Computed values

crystal & case & functional & remark & C_Q(¹¹⁵In) [MHz] & quadrupole asymmetry parameter η \\
\hline
amorphous-phase InGaZnO4 & In atom (bonded to 4 O; 3.37 Å from the defect) at an O vacancy (charge +2; the missing O was bonded to 2 In and 1 Ga; nearest metals Ga at 2.1 Å, In at 2.5 Å, In at 2.5 Å, Ga at 2.6 Å and Ga at 3.3 Å) & DFT (r2SCAN) & such values missed their lab check, which had only other elements; a learned potential made the glass; the sign means little, as η is near 1 & 178 & 0.95 \\